First-principles data

Within PBE0@PBE, a freestanding sheet of Bi3SbSe6 (+2% uniaxial strain in its plane, at right angles to a shortest lattice vector, other dimensions held) (remark: doubtful) is found to have an ionization potential of 6.38 eV. A freestanding sheet of aluminium monosulfide was studied in HSE06@PBE, where its ionization potential equals 6.62 eV. Within HSE, a freestanding sheet of MoCrO6 (remark: doubtful) is found to have an ionization potential of 9.81 eV. Within GGA-PBE, a freestanding sheet of Cd2PCl (remark: doubtful) is found to have an ionization potential of 4.60 eV. Within r2SCAN+SOC, a freestanding sheet of Mo2Te3S (+2.4% biaxial strain in its plane) (remark: doubtful) is found to have an ionization potential of 4.82 eV. A freestanding sheet of molybdenum(IV) sulfide (+2.4% biaxial strain in its plane) was studied in BLYP, where its ionization potential equals 5.51 eV. A freestanding sheet of BiSbSe3 was studied in GGA-PBEsol, where its ionization potential equals 5.56 eV. A freestanding sheet of GaInAl2TeSe3 (+1% biaxial strain in its plane) was studied in PBE0@PBE (remark: doubtful), where its ionization potential equals 6.62 eV. A freestanding sheet of magnesium monoxide was studied in GGA-PBEsol, where its ionization potential equals 5.28 eV. A freestanding sheet of Hf3S5Se (+1.5% biaxial strain in its plane) was studied in rev-vdW-DF2, where its ionization potential equals 6.58 eV. Within GGA-PBEsol, a sheet of MoSTe (+1.5% biaxial strain in its plane) (remark: doubtful) is found to have an ionization potential of 4.46 eV. Within LDA, a sheet of MnPS3 (on the lattice of MnPSe3) is found to have an ionization potential of 5.44 eV. A freestanding sheet of GeSb2SeTe3 (+2% uniaxial strain along a shortest lattice vector) was studied in GGA-PBEsol (remark: doubtful), where its ionization potential equals 5.82 eV. A freestanding sheet of W2Se3S (+2% biaxial strain in its plane) was studied in HSE (remark: doubtful), where its ionization potential equals 5.84 eV. Within SCAN, a freestanding sheet of GeBi2Te4 (remark: doubtful) is found to have an ionization potential of 4.81 eV. A sheet of TiSnTeSSe2 (+1% biaxial strain in its plane) was studied in rSCAN, where its ionization potential equals 5.91 eV.